Cu3InO6 (space group Cmmm) | r2SCAN+U | theoretical density: 6.40 g/cm³ | formation energy with respect to competing phases: 112 meV atom⁻¹